Simulation summary

Within r2SCAN molecular dynamics, one impact of a neutral 5 eV Cl atom on monolayer MoS2 (incident along the normal, on a line that passes 1.44 Å from S at the top and 1.89 Å from S at the top, slab at 0 K, depths below the host's highest atom, negative above it) (remark: one trajectory, not a mean) is found to have a kinetic energy of the slab (at 89.7 fs) of 1.93 eV, a kinetic energy of the slab (at 108.2 fs) of 1.36 eV, a kinetic energy of the slab (at 127.2 fs) of 1.13 eV, a kinetic energy of the slab (at 147.3 fs) of 2.03 eV and a kinetic energy of the slab (at 190.8 fs) of 1.59 eV.

Within r2SCAN, an unsupported (0001) film with a thickness of 0.86 nm, made of Os (P6_3/mmc) (4 atomic layers) (remark: this method missed its lab check on elements' work functions) is found to have a work function of 5.36 eV.

gaseous ZrH2Cl2⁺ (doublet, rearranged, cation of: dichlorodihydridozirconium) was studied in ωB97X-D3(BJ), where its shortest Zr-H distance equals 2.147 Å and its shortest Zr-Cl distance equals 2.268 Å.

Within PBEsol, zinc at the (11-21)[1-100] symmetric tilt grain boundary in hcp ruthenium (one solute atom per 0.84 nm²) (remark: the same calculation in r2SCAN missed its lab check) is found to have a segregation energy from a substitutional site in bulk Ru (negative if bound) (most stable site) of -0.62 eV.

C on N's site at the I1 stacking fault on (0001) in InN (P63mc) (charge -1) was studied in HSE06 on r2SCAN geometries (remark: not checked against measurements), where its segregation energy (on the site nearest the fault plane, negative if bound, from the side of the polar fault on which the guest's energy is lower) equals -0.015 eV.

Within r2SCAN+rVV10, the reaction BuPO3H2 → O2P(OH)Bu* + H* (by O-H scission; BuPO3H2 = butylphosphonic acid) on bare Co(0001) (1.47 nm² cell) is found to have a Bader charge of the reacting H atom at the transition state of 0.15 e.

Within r2SCAN, an In atom (neighbours O at 2.14, 2.15, 2.18 and 2.21 Å; nearest metal In at 3.09 Å; 1.96 Å from the defect) with the most spin in its sphere at an O vacancy (charge +1; the missing O was bonded to 2 In and 1 Zn; nearest metals In at 2.0 Å, Zn at 2.1 Å, In at 2.2 Å, Ga at 3.5 Å and In at 3.5 Å) in amorphous In-Ga-Zn oxide (In:Ga:Zn = 4:2:3) (remark: not checked against measurements; a learned potential made the glass; it may ionize in a larger cell; this method's Ga and In couplings were 30 to 70% too small in two measured radicals; the isotropic part lacks core polarization; this form is never the stable one in HSE06) is found to have an isotropic ¹¹⁵In hyperfine coupling of 3223 MHz, a principal ¹¹⁵In hyperfine value (smallest in size) of 3170 MHz, a principal ¹¹⁵In hyperfine value (middle in size) of 3174 MHz and a principal ¹¹⁵In hyperfine value (largest in size) of 3325 MHz.

Within r2SCAN ΔSCF on HSE06 geometries, a Si atom (bonded to 2 O at 1.58 to 1.59 Å, 1 H at 1.67 Å and 1 Si at 2.34 Å; bonded to the added H; 1.1 Å into the Si from the interface) at a regular Si-Si bond with added H (charge +1; 1.9 Å into the Si from the interface) in a stack of SiO2/Si(001) (model 2) (remark: atoms' shifts narrowly missed their lab check; one small model of the interface; the frozen core made Si's shifts 12% too large in test molecules) is found to have a core-level Si 2p binding-energy shift (relative to the same atom without the defect) of 1.07 eV.

A surface O atom (bonded to 2 Mo, and to B of the adsorbate; 0.6 Å above the adsorbate-free surface's top heavy atom) beside reacted BCl3 (split into BCl2 (on Mo and O) and Cl (on Mo)) on Mo(110), with half a layer of O in threefold hollows (2×1) (coverage 0.89 per nm²) was studied in r2SCAN on r2SCAN+rVV10 geometries (remark: other products may be lower), where its Bader charge of O (ground state) equals -1.46 e and its Bader charge of O (with the core hole, counting its charge) equals -0.90 e.

Within TASK on r2SCAN geometries, ZnO (hexagonal, P63mc) with 6.25% I occupancy on the O site (2.6×10²¹ cm⁻³) (periodic array of neutral dopants, at the undoped r2SCAN lattice, no spin-orbit coupling) (remark: the same calculation in HSE06 missed its lab check; the Fermi level is uncertain) is found to have a Fermi level above the valence band edge of 3.278 eV and a rise of the absorption edge of 1.447 eV.

a-InGaZnO4 with interstitial Cl (charge -1, as a chloride ion, with Cl bonded to Ga at 2.50 Å, In at 2.66 Å, Zn at 2.77 Å, In at 2.96 Å) was studied in r2SCAN (remark: a learned potential made the glass), where its highest harmonic wavenumber of the defect's atoms, with the host held equals 264 cm-1 and its Bader charge of that Cl equals -0.70 e.

Within DD-PBE0 on HSE06 geometries, a nearest-neighbor S(Si)–O(i) pair in Si (charge +1, spin 1/2, about C1 symmetry, nucleus: Si with 4 Si at 2.35 to 2.36 Å, 3.66 Å from the atom with the most spin) is found to have a net spin on the atom (in its Voronoi cell) of 0.027 electrons.

Within PBE0-D3(BJ)/SMD//B3LYP-D4 with no outer waters, the aqueous conversion of [Ti(H2O)6]³⁺ (octahedral, doublet) to [Ti(H2O)7]³⁺ (capped trigonal prismatic, doublet) (balanced by liquid water) (remark: not checked against measurements) is found to have a standard Gibbs energy change at 25 °C of 24.2 kJ/mol.

Within r2SCAN+rVV10, the reaction AlCl3 → AlCl2* + Cl* on bare Cu(111) surface (0.88 nm² cell) (remark: not checked against measurements) is found to have a reaction energy (from the separated reactants to the adsorbed products) of -1.57 eV.

An O atom (bonded to 1 In and 3 Zn; 3.11 Å from the defect) at interstitial H (charge +1; as a hydroxyl; nearest metals Ga at 2.5 Å, Zn at 2.6 Å, In at 2.7 Å, Zn at 2.8 Å and In at 3.0 Å) in a-In–Ga–Zn–O with cation ratio In:Ga:Zn = 2:1:1 was studied in HSE06 on r2SCAN geometries (remark: such values missed their lab check; a learned potential made the glass; includes a lasting rearrangement of the glass), where its quadrupole coupling C_Q of ¹⁷O equals -2.10 MHz.

Thiophene adsorbed on amorphous HfO2 with 6.7 OH per nm² (1.19 nm² cell) was studied in r2SCAN+rVV10 (remark: one patch of a glass that a learned potential made), where its shortest distance from the molecule's S to the surface's Hf equals 3.26 Å and its net Bader charge of the adsorbed molecule equals 0.01 e.

Within transition-state theory on HSE06-D3(BJ)//r2SCAN+rVV10, the reaction pyridine → C5H5N(H)* (in which the surface's O-H bond parts, with what it took from the surface in brackets) on amorphous MoO3 with 4.1 OH/nm² (model of the native oxide on Mo) (1.46 nm² cell, gas at 10 Pa) (remark: r2SCAN+rVV10 missed its lab check on sticking probabilities; no saddle was found; one patch of a glass that a learned potential made; other bonds change too; the product can fall back, so it assumes a further step that takes 1 s) is found to have a log10 of the net rate per site in s⁻¹, ignoring competing reactions (150 °C) of 4.5, a log10 of the net rate per site in s⁻¹, ignoring competing reactions (250 °C) of 3.0, a log10 of the net rate per site in s⁻¹, ignoring competing reactions (350 °C) of 0.5 and a log10 of the net rate per site in s⁻¹, ignoring competing reactions (450 °C) of -1.2.

Within PBE0-D3(BJ), the gas-phase reaction Zr(NEt2)(OMe)3 → Zr(NHEt)(OMe)3 + C2H4 is found to have a magnitude of the transition state's imaginary frequency of 911 cm-1, a C-H distance in the transition state (breaking bond) of 1.726 Å, a N-C distance in the transition state (breaking bond) of 1.537 Å and a N-H distance in the transition state (forming bond) of 1.144 Å.

the aqueous cleavage of the Si-Si bond of Si(SiH3)(OH)F-SiH3 (a cluster model of silicon) by F⁻ (3 further explicit waters, etchant at 1 mol/L, an alternative to the lowest path found, associative path) was studied in ωB97M-V/SMD//B3LYP-D4 (remark: this method missed its lab check), where its Gibbs energy barrier at 25 °C (largest rise from the reactants or any minimum reached first) equals 43.3 kJ/mol.

Within r2SCAN, the Al adatom on the Al/Ni-terminated (110) surface of CsCl-type NiAl (ideal cut) (remark: not checked against measurements) is found to have a Vineyard attempt frequency (across [001]) of 2.3 THz and a magnitude of the saddle's imaginary frequency (across [001]) of 0.8 THz.

Within ωB97X-D3(BJ), gaseous Se(NMe2)2 (name: bis(dimethylamido)selenium) is found to have a zero-point energy of 4.513 eV.

Within transition-state theory on HSE06-D3(BJ)//r2SCAN+rVV10, tetrakis(tert-butoxo)hafnium adsorbed on a full inhibitor layer of (dimethylamino)trimethylsilane (bound by SiMe3(NMe2) + H* → SiC3H9* + C2H7N; 2.8 per nm²), less one molecule per cell, on amorphous SiO2 with 4.1×10¹⁴ OH/cm² (1.45 nm² cell, gas at 10 Pa) (remark: not checked against measurements; one patch of a glass that a learned potential made; the slab has a lower form; with estimated vibrations) is found to have a log10 of the equilibrium fractional coverage by the intact molecule, ignoring reactions (250 °C) of -8.2.

Nb on Al's site in Al3Nb (I4/mmm) (site of multiplicity 2 and symmetry 4/mmm, D022 structure) was studied in PBEsol + dilute-defect thermodynamics (remark: not checked against measurements), where its effective (Arrhenius) formation energy at 300 °C (stoichiometric crystal) equals 1.74 eV, its effective (Arrhenius) formation energy at 300 °C (0.2 at.% excess Al) equals 4.06 eV and its effective (Arrhenius) formation energy at 300 °C (0.2 at.% excess Nb) equals 0.00 eV.

Within rev-vdW-DF2, the reaction Ti(N(CH3)2)CpN* → TiCpN* + N(CH3)2* on N/Ti-terminated TiN(100) (remark: this method missed its lab check) is found to have an activation barrier from the adsorbed reactant of 1.75 eV.

the Si dangling bond with one back bond each to Ge, O and Si near the SiO2/Si0.5Ge0.5(001) interface (Si0.5Ge0.5 strained to Si) (0.7 Å into the Si0.5Ge0.5 from interface 2, total charge 0, reaction: Si• + H2 → Si-H + H) was studied in r2SCAN (remark: one path at one site in one model; the released atom ends up bonded, not free; the same calculation in HSE06 missed its lab check), where its forward barrier equals 0.40 eV.

F on O's site in amorphous In-Ga-Zn oxide (In:Ga:Zn = 1:3:2) (at an O site originally bonded to Ga at 1.82 Å, Ga at 1.88 Å, Zn at 1.94 Å, Fermi level at the conduction band minimum, against ½F2 and ½O2) was studied in r2SCAN (remark: a learned potential made the glass; not checked against measurements; one site in one model), where its formation energy (charge +1) equals -0.54 eV.

the gas-phase dissociative electron attachment e⁻ + GeMe3(SMe) → GeMe2(SMe)⁻ + CH3 was studied in r2SCAN-D4//ωB97X-D3(BJ) (remark: not checked against measurements), where its thermochemical threshold energy at 0 K equals 1.43 eV.

Within B2GP-PLYP-D3(BJ)//ωB97X-D3(BJ), gaseous RuCl2(CO) (name: carbonyldichlororuthenium) (remark: not checked against measurements) is found to have a vertical ionization energy of 9.43 eV, a vertical electron affinity of 3.17 eV, an adiabatic electron affinity of 3.38 eV and an anion vertical detachment energy of 3.47 eV.

monoclinic (P21/c) Hf0.5Zr0.5O2 with Ga on 12.5% of the cation sites and compensating vacancies on 3.12% of the O sites (clamped to the polar phase's (001) plane at +2% biaxial strain, in its own lowest orientation, one quasi-random Hf14Zr14Ga4O62 cell) was studied in r2SCAN+rVV10 (remark: not checked against measurements), where its shortest edge of the pseudocubic cell equals 5.096 Å, its middle edge of the pseudocubic cell equals 5.115 Å and its longest edge of the pseudocubic cell equals 5.356 Å.

Si(ads) on the Fe2P-type Pd2Si(10-10) surface (Pd/Si termination) (ideal cut, lowest-energy termination) was studied in PBEsol + transition-state theory with r2SCAN vibrations (remark: the same calculation in r2SCAN missed its lab check on pure metals' adatoms; the vibrations may not be converged with the k-points; the crystal distorts easily, so it may depend on the cell; may be far off, as the crystal is nearly unstable), where its log10 of the defect's own diffusion coefficient in cm²/s at 300 °C (along [001]) equals -9.3, its log10 of the surface mass-transport diffusivity δD in cm³/s at 100 °C (along [001], stoichiometric crystal) equals -33.0, its log10 of the surface mass-transport diffusivity δD in cm³/s at 300 °C (along [001], stoichiometric crystal) equals -25.0 and its log10 of the surface mass-transport diffusivity δD in cm³/s at 400 °C (along [001], stoichiometric crystal) equals -22.9.

An As atom (bonded to 3 H, and to Ru of the surface) of intact adsorbed AsH3 on bare RuAl(110) surface (coverage 1.00 per nm²) was studied in r2SCAN ΔSCF on r2SCAN+rVV10 geometries (remark: its lab check passed, but had no case like this; its calibration, in a metal, may not carry over; at best metastable, as a reacted form is lower), where its core-level As 3d5/2 binding energy (from the Fermi level, calibrated to one measured line) equals 42.42 eV.

The reaction OH* + aniline → NHPh* + H2O on OH/NH-covered β-Si3N4(0001), with 6.0 OH nm⁻² and 6.0 NH nm⁻² (1.50 nm² cell, gas at 10 Pa) was studied in transition-state theory on optB88-vdW//r2SCAN+rVV10 (remark: r2SCAN+rVV10 missed its lab check on sticking probabilities; the slab has a lower form), where its Arrhenius activation energy of the reaction from the adsorbed state (250 °C) equals 2.46 eV, its log10 of the rate constant of the reaction from the adsorbed state in s⁻¹ (250 °C) equals -12.0, its log10 of the reverse rate constant in s⁻¹ (250 °C) equals -2.1 and its log10 of the reaction probability per collision (250 °C) equals -21.9.